Computed values

TiZr11Ge2N4Te2 (space group Pmm2, No. 25) by DFT (r2SCAN) => magnetic moment 0.00 μB per atom
V15BiK16O48 (space group Pm, No. 6) by DFT (r2SCAN) => density ρ 3.10 g/cc, decomposition energy (negative if stable) 25 meV atom⁻¹, cohesive energy per atom 5.23 eV/atom
In2BeO4 (space group Pnma, No. 62) by DFT (r2SCAN) => decomposition energy (negative if stable) 34 meV atom⁻¹
TiZn3Ge2O9 (space group P-3, No. 147) by r2SCAN+rVV10 => energy of the next band above the CBM at the same k-point, relative to the CBM 0.30 eV, minimum splitting between the top two valence bands near the VBM 0.00 eV, hole effective mass in the lightest direction 3.72 m0, largest principal effective mass of holes 6.24 m0, magnitude of the exchange splitting of the valence band edge 0.00 eV, splitting between the top two valence bands at the VBM 0.19 eV
GaZr2C (space group P6_3/mmc, No. 194) by DFT (r2SCAN) => density ρ 6.45 g/cc, decomposition energy (negative if stable) 38 meV atom⁻¹, cohesive energy per atom 6.29 eV/atom, N(EF) 0.30 per eV per atom
Al3RuO6 (space group R32) by DFT (r2SCAN) => bulk modulus B0 256 GPa
W3TeS5 (space group P31m) by DFT (r2SCAN) => density ρ 7.61 g/cc, decomposition energy (negative if stable) 38 meV atom⁻¹, cohesive energy per atom 5.28 eV/atom
CoZn3Se4 (102) (space group I-42m, No. 121), slab: large by the study of adsorption in HSE06+D4 (starting from r2SCAN's structures) => adsorption energy E_ads of CO calculated using HSE06 with the D4 dispersion correction -0.88 eV
GaKSe2 (211) (space group I-4m2, No. 119) by r2SCAN+rVV10 => surface energy γ 0.47 J m⁻²
Mg26O25 (space group Pmmm, No. 47) by DFT-PBEsol => shear elastic modulus 46 GPa, tensile modulus 110 GPa
Na23In(CN2)12 (space group Cm) by derived from HSE06, and from the study of self-trapping (r2SCAN, with the carrier's self-interaction removed) => calculated band gap minus the self-trapped hole level depth 1.19 eV
ReN2H (space group P6_3mc, No. 186) by r2SCAN+rVV10 => ΔEf -0.27 eV/atom
Hf7Sc2N10 (space group P-1, No. 2) by the RPA on formation and cohesion (on r2SCAN's orbitals) => ACFDT-RPA formation energy -1.85 eV/atom, atomisation energy per atom within the random phase approximation (RPA) 7.11 eV/atom
La3AsS3 (12-32) (space group R3c, No. 161) by DFT (r2SCAN) => surface energy γ 0.87 J m⁻²
norbergite-type Al3BO6 by r2SCAN+rVV10 => volume 8.2 Å³/atom
BaSb2 (space group P2_1/m, No. 11) by DFT (r2SCAN) => ΔEf -0.90 eV/atom